compound	symmetry	system	functional	result
Pb3ZrTi2O9	Cmmm, No. 65	P = 7.5 GPa	DFT (PBEsol)	volume 12.3 Å³/atom
NiCuAl2	P4/mmm	-	DFT (PBEsol)	elastic Debye temperature 487.9 K